DFT results

With vdW-DF2, we obtain for NH2 adsorbed on the clean TiC(100) surface (molecular adsorption, coverage 0.82 nm⁻²) a shortest bond from adsorbate N to surface Ti of 2.21 angstrom.